Task: estimate the transition-state theory on optB88-vdW//r2SCAN+rVV10 result for the reaction O-H* + Hf(NO3)4 → O-Hf(NO3)3* + HNO3 at a full inhibitor layer of acetic acid (bound by AcOH + OH* → C2H3O2* + H2O; 3.4 per nm²) on amorphous SiO$_2$ with 4.1×10¹⁴ OH/cm² (cell footprint 1.45 nm², gas pressure set to 10 Pa) (remark: not checked against measurements; one patch of a glass that a learned potential made; the slab has a lower form; with estimated vibrations).
Answer: E$_a$(from adsorbed state, 250 °C) in the Arrhenius rate law 1.67 eV, log10 of the surface reaction rate constant relative to the adsorbed state, k in s⁻¹, T = 250 °C -3.0, log10 of the reverse rate constant in s⁻¹ at 250 °C 12.0 and log10 of the reactive sticking coefficient at 250 °C -8.6

Q: What does r2SCAN with HSE06 band edges + a polaron self-interaction correction give for sodium incorporated on the aluminum sublattice (NaAl) in ordered Ga$_{0.125}$Al$_{0.875}$N (#8) (alloy with ordered site occupancy, 2a crystallographic site with 4 adjacent nitrogen atoms, 1.90 Å away on average) (remark: a lower state may be missing; such peaks were too low in GaN)?
A: The emission maximum assuming radiative electron capture by a center of charge -1 is 2.35 eV.

Task: estimate the detailed balance with unit sticking on rev-vdW-DF2 result for C$_2$H$_4$ adsorbed on the Al-terminated RuAl(100) surface (remark: this method missed its lab check on binding energies).
Answer: log10(k$_d$/s⁻¹) for desorption at 200 °C 6.8, log10(k$_d$/s⁻¹) for desorption at 300 °C 8.5 and log10(k$_d$/s⁻¹) for desorption at 400 °C 9.7

Q: What does ωB97X-D3(BJ) give for gaseous MoCp(allyl)(CO)2 (name: (allyl)dicarbonyl(cyclopentadienyl)molybdenum)?
A: The Mo Hirshfeld charge is 0.38 e, the Hirshfeld charge of the cyclopentadienyl ligand is -0.02 e, the allyl ligand charge (Hirshfeld) is -0.10 e and the Hirshfeld fragment charge of each CO ligand is -0.13 e.

Q: What does r2SCAN+rVV10 give for atomic Cl adsorbed on hydroxylated monoclinic HfO2(-111), with 2.3 terminal OH and 2.3 bridging OH per nm² (θ = 0.76 nm⁻²)?
A: The Bader net charge on the adsorbed molecule or its fragments is -0.45 e, the vacuum energy level shift on adsorption is 0.18 eV and the magnitude of the net Hirshfeld spin moment on the adsorbate is 0.37 Bohr magnetons.

Task: estimate the r2SCAN + Boltzmann transport result for L10 PtCd (remark: this method missed its lab check).
Answer: electrical resistivity due to phonon scattering at 373 K, current along a 5.67 μΩ·cm, phonon-limited electrical resistivity along c at 373 K 3.39 μΩ·cm and average electrical resistivity over crystal directions at 373 K, phonon scattering only 4.63 μΩ·cm

Q: What does LAK on r2SCAN geometries give for ZnO (P63mc) with In on 1.39% of the Zn sites (5.9×10²⁰ cm⁻³) (periodic array of neutral dopants, at the undoped r2SCAN lattice, no spin-orbit coupling) (remark: not checked against measurements)?
A: The Fermi level position with respect to the conduction band edge (E$_F$ − E$_c$) is 0.818 eV.

Task: estimate the LAK on r2SCAN geometries result for an O atom (bonded to 3 In; 3.15 Å from the defect) at an O vacancy (charge 0; the missing O was bonded to 2 In and 1 Ga; nearest metals Ga at 1.1 Å, In at 2.0 Å, In at 3.0 Å, Zn at 3.2 Å and In at 3.6 Å) in a-InGaZnO$_4$ (cooling rate 270 K/ps) (remark: such values missed their lab check; a learned potential made the glass; includes a lasting rearrangement of the glass).
Answer: ¹⁷O QCC (C_Q) 5.41 MHz